Crystal & Space group & Case & Method & Remark & Surface formation energy [J m⁻²] \\
\hline
hexagonal SrCo$_{2}$Ga$_{3}$Al$_{6}$ & P6/mmm & (10$\bar{1}$0) surface plane, spin polarization neglected & r²SCAN & - & 1.3 \\
rhombohedral Bi$_{2}$CoFeO$_{6}$ & R3 & (0001) surface plane & r²SCAN & - & 1.1 \\
rhombohedral TlPbF$_{3}$ & R3m & (21$\bar{3}$1) surface plane & r2SCAN+rVV10 & perhaps lowered by a distortion & 0.3 \\
trigonal BaMgPdPtO$_{6}$ & P$\bar{3}$1m & (0001) surface plane & r²SCAN & may be polar & 1.5 \\
Cu2In2Se3S & C2 & (11-1) surface & r²SCAN & - & 0.4 \\
rhombohedral magnesium telluride & R$\bar{3}$m & (01$\bar{1}$2) surface plane & r2SCAN+rVV10 & - & 0.6 \\
rhombohedral Y$_{6}$Sc$_{7}$Te$_{8}$Se$_{6}$ & R$\bar{3}$ & (10$\bar{1}$1) surface plane & r²SCAN & - & 0.6 \\
tetragonal BeAl$_{2}$SiN$_{4}$ & I$\bar{4}$ & (102) surface plane & r2SCAN+rVV10 & - & 2.8 \\